First-principles data

Task: estimate the r2SCAN+rVV10 result for the (001) surface of HfGe2 (Cmcm, orthorhombic) (9.4 Å film).
Answer: work function 4.38 eV

Task: estimate the revPBE+D3 result for As substituting for Se (As_Se) in a sheet of GeSSe (1 in 12) (remark: doubtful).
Answer: work function 5.67 eV

Task: estimate the LDA result for the (111) surface of L12 PtNi3 (Pm-3m) (4.2 Å film).
Answer: work function 5.47 eV

Task: estimate the WC result for the (11-20) surface of TiSiC2 (P3m1) (4.8 Å film).
Answer: work function 4.03 eV